| crystal | space group | system | method | remark | result |
|---|---|---|---|---|---|
| CuZnO2 | P3m1 | N substituting for O (site 3 of 6), 1 in 18 | vdW-DF2 | - | density of states within about 0.4 eV of the Fermi level 0.730 states/eV per atom |
| niobium tungsten selenide NbWSe4 | P-6m2, #187 | phosphorus dopant on a selenium site (next to 3 W), x_P = 25% | SCAN | doubtful | density of states within about 0.4 eV of the Fermi level 0.624 states/eV per atom |
| vanadium platinum silicide VPt2Si3 | Pmc2_1, #26 | neutral vacancy on the platinum sublattice (next to 2 Pt, 5 Si and 3 V), supercell size: 24 atoms | LDA | - | density of states within about 0.4 eV of the Fermi level 0.383 states/eV per atom |
| copper ditelluride | Pa-3, #205 | cobalt dopant on a copper site, 1 out of 8 | PBE | - | density of states within about 0.4 eV of the Fermi level 0.575 states/eV per atom |
| copper zinc phosphide Cu3Zn3P4 | P-43m, #215 | sulfur dopant on a phosphorus site, x_S = 6.25% | PBE | - | density of states within about 0.4 eV of the Fermi level 0.389 states/eV per atom |
| WMoO2S2 | P-6m2, #187 | neutral vacancy on the tungsten sublattice, supercell size: 24 atoms | PBE+D3(BJ) | - | density of states within about 0.4 eV of the Fermi level 0.339 states/eV per atom |
| Be2Si2As3P | Pm, #6 | - | rSCAN | - | density of states within about 0.4 eV of the Fermi level 0.049 states/eV per atom |
| LaPt3Ga2 intermetallic | P6/mmm, #191 | aluminum dopant on a gallium site, x_Al = 25% | optB88-vdW | doubtful | density of states within about 0.4 eV of the Fermi level 0.499 states/eV per atom |
| platinum nickel palladium silicide Pt4NiPd3Si8 | Pm, #6 | - | AM05 | - | density of states within about 0.4 eV of the Fermi level 0.262 states/eV per atom |
| SnSi7C6Ge2 | Pm, #6 | - | LDA | - | density of states within about 0.4 eV of the Fermi level 0.104 states/eV per atom |
| TiSnSSe3 | Pm | Sc substituting for Ti, 25% Sc | r2SCAN+D3(BJ) | doubtful | density of states within about 0.4 eV of the Fermi level 0.253 states/eV per atom |
| tungsten rhenium oxide W2ReO9 | Cmmm, #65 | - | rSCAN | - | density of states within about 0.4 eV of the Fermi level 0.130 states/eV per atom |
| Al2AsN | P4/mmm, #123 | - | r2SCAN+rVV10 | doubtful | density of states within about 0.4 eV of the Fermi level 0.112 states/eV per atom |
| In2SbBi | P4mm, #99 | - | revPBE | - | density of states within about 0.4 eV of the Fermi level 0.314 states/eV per atom |
| Sr2TiTaO6 | P4/mmm | - | PBEsol | - | density of states within about 0.4 eV of the Fermi level 0.204 states/eV per atom |
| titanium tungsten molybdenum silicide Ti2WMoSi4 | Pmm2, #25 | ε_biaxial = +1.5%, strain plane (001) in the ordered-cell basis | PBEsol | - | density of states within about 0.4 eV of the Fermi level 0.449 states/eV per atom |
| chromium nickel selenide CrNiSe2 | P-3m1, #164 | sulfur dopant on a selenium site, 1 out of 18 | PBEsol | - | density of states within about 0.4 eV of the Fermi level 0.616 states/eV per atom; spin polarisation near the Fermi level 39.50 %; net spin moment of the cell 21.03 μB; largest spin moment on one atom 2.626 μB |
| NbMn2Al intermetallic | Fm-3m, #225 | neutral vacancy on the niobium sublattice, supercell size: 32 atoms | PBE | - | density of states within about 0.4 eV of the Fermi level 0.749 states/eV per atom; spin polarisation near the Fermi level -62.67 %; net spin moment of the cell 20.98 μB; largest spin moment on one atom 2.032 μB |
| B2 MoW | Pm-3m | - | PBE | - | density of states within about 0.4 eV of the Fermi level 0.539 states/eV per atom; energy of mixing from Mo and W in the Im-3m structure -10.21 meV/atom |
| bismuth antimonide | Pm-3m, #221 | - | revPBE | doubtful | density of states within about 0.4 eV of the Fermi level 0.619 states/eV per atom |
| TaWSSe3 | P3m1, #156 | neutral selenium on the tungsten site, supercell size: 24 atoms | r2SCAN+D3(BJ) | doubtful: the cells may differ in a second way, such as a distortion that only some of them made, so their differences needn't come from the stated change | density of states within about 0.4 eV of the Fermi level 0.435 states/eV per atom |
| IrPtGe2 | Pmn21 | (100) surface, 3.7 Å film | PBEsol | - | density of states within about 0.4 eV of the Fermi level 0.666 states/eV per atom |
| TiMoAl6 intermetallic | C2/m, #12 | - | r2SCAN | - | density of states within about 0.4 eV of the Fermi level 0.250 states/eV per atom |
| YCu intermetallic | Pm-3m, #221 | lanthanum dopant on an yttrium site, x_La = 3.7% | PBE | - | density of states within about 0.4 eV of the Fermi level 0.688 states/eV per atom |
| lanthanum copper silicide LaCu2Si2 | I4/mmm, #139 | - | r2SCAN | - | density of states within about 0.4 eV of the Fermi level 0.271 states/eV per atom |
| titanium tantalum aluminum carbide Ti3Ta3Al2C4 | P-3m1, #164 | niobium dopant on a tantalum site (6-fold site), 1 out of 12 | r2SCAN | - | density of states within about 0.4 eV of the Fermi level 0.297 states/eV per atom |
| AuCdSn2 intermetallic | P-3m1, #164 | neutral hydrogen at an interstitial site, supercell size: 36 atoms | LDA | doubtful: the k-mesh, or the interpolation on it, may be too coarse | density of states within about 0.4 eV of the Fermi level 0.350 states/eV per atom |
| FePt2Hg intermetallic | P4/mmm, #123 | - | PBE | - | density of states within about 0.4 eV of the Fermi level 0.624 states/eV per atom; spin polarisation near the Fermi level -47.11 %; largest spin moment on one atom 3.097 μB |
| Hf3Nb5C7N | Amm2, #38 | - | PBE | - | density of states within about 0.4 eV of the Fermi level 0.312 states/eV per atom |
| HfTiSbP | P6_3mc, #186 | arsenic dopant on a phosphorus site, 1 out of 8 | PBEsol | - | density of states within about 0.4 eV of the Fermi level 0.376 states/eV per atom |
| Hf5C4N | R-3m, #166 | neutral oxygen at an interstitial site, supercell size: 30 atoms | r2SCAN | - | density of states within about 0.4 eV of the Fermi level 0.147 states/eV per atom |
| Sn2CGe | Cm, #8 | boron dopant on a tin site (next to 1 C), 1 out of 18 | revPBE+D3(BJ) | - | density of states within about 0.4 eV of the Fermi level 0.155 states/eV per atom |